Calculations on the titanium indium oxide TiIn₃O₆ [R3] with revPBE (remark: doubtful: it includes the strain energy of another functional's geometry) yield an energy of mixing from In2O3 and Ti2O3 in the R-3c structure of 26.40 meV/atom.